First-principles data

crystal, symmetry, system, method, remark, "linear strain dependence of the formation energy under in-plane biaxial tension on (001), defect charge -3, Fermi level pinned at the valence band edge [meV/%]", "dE_f/dε for uniaxial stress ∥ [100] (ε > 0 in tension, q = -3, EF = E_VBM, min. over orientations) [meV/%]", "max ∂E_form/∂ε for [100] uniaxial stress, tension positive, maximum taken over orientations, charge state q = -3, εF = VBM [meV/%]"
α-Al2O3, R-3c, "Zn on Al's site next to a vacancy of Al, in its lowest form at each charge", DD-r2SCAN, the pair may not be bound; the supercell may bias an open shell's anisotropy; not checked against measurements, -496, -186, -157